DFT results

## BiCuPtS3 (space group P212121), Pb on Bi's site, in the growth that favours it most
r²SCAN with HSE06 band edges results
midgap formation energy: 0.08 eV